[PBE] cubic Sn3SiGe4 (space group P-43m), Al_Sn defect, 1 out of 12: substitutional energy = 0.01 eV
[r2SCAN+D4] monoclinic InGaSe2 (space group Pm), Cd_Ga defect (site 3 of 4), 1 out of 8 (remark: doubtful: it includes the strain energy of another functional's geometry): substitutional energy = 0.87 eV
[r2SCAN+SOC] rhombohedral Ti3HfCN3 (space group R3m), Bi_Hf defect, 1 out of 4 (remark: doubtful: it includes the strain energy of another functional's geometry): substitutional energy = 8.92 eV
[PET-OMat-S (machine-learned potential)] cubic NiSiAs (space group F-43m), Sn_Si defect, 1 out of 8: substitutional energy = 0.32 eV
[PBEsol] rhombohedral CsICl2 (space group R-3m), Te_I defect, 1 out of 8: substitutional energy = 1.22 eV
[PBE+D3(BJ)] trigonal InGa3Se2S2 (space group P3m1), Zn_In defect, 1 out of 4: substitutional energy = 0.53 eV
[r2SCAN] trigonal Mo2SSeTe2 (space group P3m1), Bi_S defect, 1 out of 4 (remark: doubtful: it includes the strain energy of another functional's geometry): substitutional energy = 2.08 eV
[r2SCAN+D3(BJ)] Al4P3Sb (space group P1), Si substituting for P (site 2 of 3), 1 in 12 (remark: doubtful: it includes the strain energy of another functional's geometry): substitutional energy = 2.44 eV